Simulation summary

crystal & space group & case & method & result \\
\hline
Hf2TaIr & No. 123 & (110) facet, t_film = 9.2 Å & HSEsol & density of electronic states g(E) within roughly 0.2 eV on either side of the Fermi level 0.647 states/eV per atom \\
MoCu & P4/mmm & - & HISS & density of electronic states g(E) within roughly 0.2 eV on either side of the Fermi level 0.596 states/eV per atom; average Fermi velocity 6.852 10⁵ m/s \\